RbCsMgBr4 (I4mm) was studied in PBEsol, where its average electronic part of the relative permittivity equals 3.026, its n$_{∞}$ (orientational average) equals 1.740 and its optical birefringence (extraordinary minus ordinary) equals -0.022.
Within r2SCAN, BaSr$_{3}$Mg$_{2}$As$_{3}$P (Cm) is found to have an average electronic part of the relative permittivity of 7.496 and a n$_{∞}$ (orientational average) of 2.738.
KRbMg$_{2}$As$_{2}$ (P4mm) was studied in PBEsol (remark: doubtful), where its average electronic part of the relative permittivity equals 6.997, its average lattice thermal conductivity at 300 K equals 2.752 W/m·K, its κ$_{L}$ (⊥ c, 300 K) equals 3.659 W/m·K, its κ$_{L}$ along the c axis at 300 K equals 0.938 W/m·K, its average lattice thermal conductivity of the isotopically pure crystal at 300 K equals 2.802 W/m·K and its n$_{∞}$ (orientational average) equals 2.645.
ZrSiC$_{2}$ (P6$_{3}$mc) was studied in PBEsol (remark: doubtful), where its average electronic part of the relative permittivity equals 15.70 and its n$_{∞}$ (orientational average) equals 3.962.
Within r2SCAN, Ba$_{2}$Ga$_{4}$Se$_{3}$STe$_{4}$ (Pm) is found to have an average electronic part of the relative permittivity of 6.163 and a n$_{∞}$ (orientational average) of 2.483.
Within PBEsol, MgCdSeTe (Cc) is found to have an average electronic part of the relative permittivity of 6.512 and a n$_{∞}$ (orientational average) of 2.552.
Within r2SCAN, Ba4PTe2I (I4/mmm) (remark: doubtful) is found to have an average electronic part of the relative permittivity of 5.580 and a n$_{∞}$ (orientational average) of 2.362.
Within r2SCAN, Fr₂KScI₆ (Fm3̄m) is found to have an average electronic part of the relative permittivity of 3.345, a n$_{∞}$ (orientational average) of 1.829 and an optical birefringence (extraordinary minus ordinary) of 0.000.
Within r2SCAN, Ag$_{2}$ZnBr$_{4}$ (I$\bar{4}$) (at the lattice parameters of Ag$_{2}$ZnCl$_{4}$) is found to have an average electronic part of the relative permittivity of 4.146, a n$_{∞}$ (orientational average) of 2.036 and an optical birefringence (extraordinary minus ordinary) of -0.039.
Within r2SCAN, ZnInGaSe4 (I-4) is found to have an average electronic part of the relative permittivity of 6.811 and a n$_{∞}$ (orientational average) of 2.610.
magnesium hexafluorostannate (MgSnF$_{6}$) (Fm$\bar{3}$m) (16 GPa) was studied in LDA, where its average electronic part of the relative permittivity equals 1.990, its n$_{∞}$ (orientational average) equals 1.411 and its optical birefringence (extraordinary minus ordinary) equals 0.000.
BeZn$_{3}$S$_{4}$ (P$\bar{4}$3m) was studied in LDA, where its average electronic part of the relative permittivity equals 5.988, its n$_{∞}$ (orientational average) equals 2.447 and its optical birefringence (extraordinary minus ordinary) equals 0.000.
Within r2SCAN+D4, SrCa$_{5}$O$_{6}$ (C2/m) is found to have an average electronic part of the relative permittivity of 3.526 and a n$_{∞}$ (orientational average) of 1.878.
RbK3Tl2I6 (C2) was studied in r2SCAN, where its average electronic part of the relative permittivity equals 3.396 and its n$_{∞}$ (orientational average) equals 1.843.
BaSr$_{4}$N$_{2}$Se$_{2}$ (C2/m) was studied in r2SCAN (remark: doubtful), where its average electronic part of the relative permittivity equals 5.566 and its n$_{∞}$ (orientational average) equals 2.359.
Within r2SCAN+D3(BJ)-ATM, Ga3AlP2As2 (Fmm2) (+1.8% shear strain between [010] and [001]) is found to have an average electronic part of the relative permittivity of 9.597 and a n$_{∞}$ (orientational average) of 3.098.
Within PBEsol, Na2ZrCl6 (I4/m) is found to have an average electronic part of the relative permittivity of 2.994, a n$_{∞}$ (orientational average) of 1.730 and an optical birefringence (extraordinary minus ordinary) of 0.013.
Within r2SCAN, Sc3GaO6 (R-3) is found to have an average electronic part of the relative permittivity of 4.178, a n$_{∞}$ (orientational average) of 2.044 and an optical birefringence (extraordinary minus ordinary) of -0.015.
Within r2SCAN, YInS3 (Pnma) is found to have an average electronic part of the relative permittivity of 7.232 and a n$_{∞}$ (orientational average) of 2.689.
Measurements on LiNbO3 (R3c) find an electronic permittivity of 4.5 (single crystal, at 1060 nm, square of refractive index at 1.06 um), a refractive index of 2.2 (at 1060 nm, 298 K) and a size of the birefringence of 0.086 (single crystal, at 633 nm). ilmenite-type LiNbO3 (R-3) was studied in AM05, where its average electronic part of the relative permittivity equals 4.441, its n$_{∞}$ (orientational average) equals 2.107 and its optical birefringence (extraordinary minus ordinary) equals -0.422.
Within r2SCAN+D3(BJ)-ATM, CZSiS (Cu$_{2}$ZnSiS$_{4}$) (Pmn2$_{1}$) (+0.75% uniaxial deformation along [001]) is found to have an average electronic part of the relative permittivity of 6.699 and a n$_{∞}$ (orientational average) of 2.588.
Within LDA, lithium tetrathioantimonate (Li$_{3}$SbS$_{4}$) (P$\bar{4}$3m) ((001) biaxial strain, ε$_{∥}$ = +1%, ε$_{⊥}$ = 0) (remark: doubtful) is found to have an average electronic part of the relative permittivity of 4.571 and a n$_{∞}$ (orientational average) of 2.138.
Within r2SCAN, Cd$_{3}$S$_{2}$Se (Cmc2$_{1}$) is found to have an average electronic part of the relative permittivity of 5.726 and a n$_{∞}$ (orientational average) of 2.393.
Au2Ga2SeS3 (Cm) was studied in r2SCAN, where its average electronic part of the relative permittivity equals 6.342 and its n$_{∞}$ (orientational average) equals 2.518.
Within PBEsol, RbTlCuAuI4 (C2) is found to have an average electronic part of the relative permittivity of 5.269 and a n$_{∞}$ (orientational average) of 2.296.
Within AK13, Mg$_{2}$GaPN$_{4}$ (Pmn2$_{1}$) (-0.8% biaxial strain parallel to (001)) is found to have an average electronic part of the relative permittivity of 4.063 and a n$_{∞}$ (orientational average) of 2.016.
NaLaScNbO6 (R3) was studied in PBEsol, where its average electronic part of the relative permittivity equals 4.416, its n$_{∞}$ (orientational average) equals 2.101 and its optical birefringence (extraordinary minus ordinary) equals -0.040.
Within PBEsol, CsAgSiC (Ama2) (remark: doubtful) is found to have an average electronic part of the relative permittivity of 5.199 and a n$_{∞}$ (orientational average) of 2.280.
Within r2SCAN, BaGa2O4 (C2) is found to have an average electronic part of the relative permittivity of 3.226 and a n$_{∞}$ (orientational average) of 1.796.
Within PBEsol, CsCuClI (Cmcm) is found to have an average electronic part of the relative permittivity of 4.158 and a n$_{∞}$ (orientational average) of 2.039.
Within PBEsol, CdZn$_{4}$STe$_{4}$ (I$\bar{4}$) (remark: doubtful) is found to have an average electronic part of the relative permittivity of 8.712 and a n$_{∞}$ (orientational average) of 2.952.
Within PBEsol, lanthanum copper oxytelluride (LaCuOTe) (P4/nmm) (remark: doubtful) is found to have an average electronic part of the relative permittivity of 9.347 and a n$_{∞}$ (orientational average) of 3.057.